Calculated properties

formula	space group	functional	result
AlGaO$_3$	Pna2$_1$, no. 33	PBEsol	magnetic moment per atom 0.00 μ_B/atom
AcAlO$_3$	Pm-3m, no. 221	r2SCAN	B$_0$ 203 GPa
SnPt$_2$Ca$_5$	I4/mcm, no. 140	r2SCAN	V/N 27.6 Å^3/atom
SiC: 4H-SiC with 3 C, 1 P and 1 H added, and 1 Si removed, in charge state +1, structure 0d585f	-	PBEsol	energy relative to the starting structure -0.77 eV